Simulation summary

At the r²SCAN level, a vanadium-for-tellurium substitution in a sheet of Ti2TeSe6 (1 in every 5 substituted) shows a substitution energy of -2.34 eV.

According to r²SCAN, the (11-20) surface of Au2CuSn3 in P6322 (7.4 Å film) (remark: doubtful) has a near-Fermi-level density of states (DOS, window half-width ≈ 0.2 eV) of 0.568 states/eV per atom.

At the r²SCAN level, a (11-20)-oriented surface of hexagonal BaPtTe in P6_3/mmc, #194 (6.9 Å thick film) shows a surface formation energy of 0.58 J m-2.

At the optB88-vdW level, Au substituting for Pt in Zr2Pt2AlBi in Fdd2 (1 in 8) (remark: doubtful: it includes the strain energy of another functional's geometry) shows a substitution energy of 1.99 eV.

At the r²SCAN level, a neutral gallium vacancy (VGa) in orthorhombic BaGa2Ge2 in Cmcm, #63 (supercell size: 30 atoms) shows an avg. 1NN radial relaxation around the defect (+ outward, − inward) of -0.055 angstrom and a maximum atomic displacement in the host lattice of 0.116 angstrom.

According to GGA-PBEsol, a chromium-for-tantalum substitution (CrTa) in fergusonite gadolinium tantalate in C2/c, #15 (1 in every 4 substituted) has a unit-cell parameter a of 7.014 angstrom, a cell length b of 11.06 angstrom, a c-axis length of 5.022 angstrom, a ⟨d_NN⟩ (dopant site, 4-fold coordination) of 1.735 angstrom and a relative variation of the volume per atom of -0.864 %.

According to HSE, monoclinic Rb2Li4Ac2BiSb3 in Cm, #8 has a bulk modulus B_0 of 25 GPa.

At the HSE level, a (110)-oriented surface of tetragonal ThNiSi in I4_1md, #109 (5.7 Å thick film) shows a near-Fermi-level density of states (DOS, window half-width ≈ 0.2 eV) of 0.587 states/eV per atom.

According to SevenNet-l3i5 (machine-learned potential), the (110) surface of CrTiCN in P4mm (10.4 Å film) has a surface formation energy of 0.94 J m-2.

At the GGA-PBEsol level, a neutral native indium interstitial (In_i) in triclinic MgZr5In6 in P-1, #2 (supercell size: 24 atoms) shows a near-Fermi-level density of states (DOS, window half-width ≈ 0.4 eV) of 0.558 states/eV per atom.

According to GGA-PBEsol, orthorhombic Sc3Ir2Cu in Cmmm, #65 has a near-Fermi-level density of states (DOS, window half-width ≈ 0.4 eV) of 0.520 states/eV per atom.

According to HSE, orthorhombic Hf10Zn4AlGa in Cmmm, #65 has a calculated electronic band gap of 0.00 eV.

According to GGA-PBEsol, a (100)-oriented film of CsBi2F7 (approximately 7 Å thick, indexed in the ordered unit cell, with Br on the outermost F sites) has an E_vac − E_CBM of 3.83 eV.

According to r2SCAN+rVV10, a silver-for-rhodium substitution (AgRh) in rhombohedral Sc4Rh2CoZn in R-3m, #166 (1 in every 8 substituted) has a near-Fermi-level density of states (DOS, window half-width ≈ 0.4 eV) of 0.510 states/eV per atom.

According to GGA-PBEsol, a (001)-oriented surface of tetragonal CoNi2Al2 in I4/mmm, #139 (7.2 Å thick film) has a near-Fermi-level density of states (DOS, window half-width ≈ 0.2 eV) of 0.675 states/eV per atom.

According to PET-OMat-S+D3(BJ) (machine-learned potential), a bromine-for-chlorine substitution (BrCl) in rhombohedral Na3InCl6 in R-3, #148 (1 in every 18 substituted) has a substitution energy of 0.49 eV.